Simulation summary

Formula	Case	Theory	Remark	Energy of the heaped or upright form less the flat-lying form [eV]
a 5-atom Co cluster on θ-TaN(0001), with a full layer of NH in the places of the next N	unreacted with the surface	GGA-PBEsol	the same calculation in r2SCAN+rVV10 missed its lab check; rests on an intact structure that is metastable against reacting with the surface; an idealized termination; the flat form isn't level	-3.99
adsorbed iridium cluster of 5 atoms on clean monoclinic HfO2(-111)	unreacted with the surface	GGA-PBEsol	the same calculation in r2SCAN+rVV10 missed its lab check; the flat form isn't level	-0.85
a 3-atom Ag cluster on bare α-Al2O3(0001)	unreacted with the surface	rev-vdW-DF2	the same calculation in r2SCAN+rVV10 missed its lab check; the flat form isn't level	0.16
Mo(110)-supported Sb6 cluster	unreacted with the surface	GGA-PBEsol	the same calculation in r2SCAN+rVV10 missed its lab check	4.19
Cu_5 cluster on monolayer MoTe2	unreacted with the surface	rev-vdW-DF2	the same calculation in r2SCAN+rVV10 missed its lab check	0.16
Ti_6 cluster on monolayer MoS2	unreacted with the surface	HSE06+D3(BJ)//r2SCAN+rVV10	the same calculation in r2SCAN+rVV10 missed its lab check; rests on an intact structure that is metastable against reacting with the surface; the program warned about an electronic state	0.06
Ni_4 cluster on monolayer MoSe2	unreacted with the surface	GGA-PBEsol	the same calculation in r2SCAN+rVV10 missed its lab check; rests on an intact structure that is metastable against reacting with the surface	-0.31
2-atom Rh cluster on TiN(111), with a full layer of O in the places of the next N, and H on one O in three	unreacted with the surface	RPBE	the same calculation in r2SCAN+rVV10 missed its lab check; rests on an intact structure that is metastable against reacting with the surface; an idealized termination	0.07
W_3 cluster on monolayer WSe2	unreacted with the surface	r2SCAN+rVV10	this method missed its lab check	0.09
Au_6/Gr	unreacted with the surface	rev-vdW-DF2	the same calculation in r2SCAN+rVV10 missed its lab check	0.21
a 2-atom Cu cluster on Ru(0001), with a full layer of H in fcc hollows	unreacted with the surface	GGA-PBEsol	the same calculation in r2SCAN+rVV10 missed its lab check; rests on an intact structure that is metastable against reacting with the surface	1.54
a 6-atom Al cluster on α-cristobalite SiO2(101) with 4.9 single silanols per nm²	unreacted with the surface	HSE06+D3(BJ)//r2SCAN+rVV10	the same calculation in r2SCAN+rVV10 missed its lab check; may include a change of the surface itself; rests on an intact structure that is metastable against reacting with the surface; the flat form isn't level	-0.88